According to WC, Zn3Al5 in P2/m has a density of states within about 0.4 eV of the Fermi energy of 0.324 states/eV per atom.
According to PW91, Sb substituting for Sn in a sheet of HfSnS2Se2 (16.7% Sb) (remark: doubtful) has a density of states within about 0.4 eV of the Fermi energy of 0.143 states/eV per atom.
At the GGA-PBE level, TiNiSi2 in P4/mmm shows a density of states within about 0.4 eV of the Fermi energy of 0.526 states/eV per atom.
At the GGA-PBE level, BaCaNb2O6 in Amm2 shows a density of states within about 0.4 eV of the Fermi energy of 0.262 states/eV per atom.
At the LAK level, Bi replacing Ge (next to 1 Ge, 4 Si and 5 W) in WGeSi in Cm (16.7% Bi) shows a density of states within about 0.4 eV of the Fermi energy of 0.204 states/eV per atom.
At the LDA level, Bi replacing Te (site 2 of 2) in Zr2SSe2Te in P3m1 (1 in 8) shows a density of states within about 0.4 eV of the Fermi energy of 0.511 states/eV per atom.
According to r²SCAN, a neutral Pt monovacancy in fluorite-type platinum dialuminide in Fm-3m (48-atom cell) (remark: doubtful) has a density of states within about 0.4 eV of the Fermi energy of 0.360 states/eV per atom.
According to r²SCAN+rVV10, a neutral In vacancy (next to 5 Au and 8 In) in AuIn2 in P4/nmm (24-atom cell) (remark: doubtful) has a density of states within about 0.4 eV of the Fermi energy of 0.371 states/eV per atom.
At the GGA-PBEsol level, Ge substituting for As in Mg2AsH in P4/mmm (1 in 8) shows a density of states within about 0.4 eV of the Fermi energy of 0.126 states/eV per atom.
According to GGA-PBE, a neutral Nb antisite on the Al site in NbAlN2 in P-3m1 (under +2.4% of biaxial strain in the (0001) plane (on the ordered crystal's own axes), 36-atom cell) has a density of states within about 0.4 eV of the Fermi energy of 0.333 states/eV per atom.
According to RPBE, TiFeS2 in P-3m1 (remark: doubtful) has a density of states within about 0.4 eV of the Fermi energy of 0.753 states/eV per atom, a spin polarisation of the electronic states near the Fermi level of -57.55 % and a largest local magnetic moment (spin contribution) of 2.746 μ_B.
At the LDA (VWN) level, Ag replacing Ni (site 1 of 4) in Ti4Ni4GeSi3 in Pm (25% Ag) (remark: doubtful: the average over energy may be far from the value at the Fermi level itself, and can even change the other way) shows a density of states within about 0.4 eV of the Fermi energy of 0.575 states/eV per atom.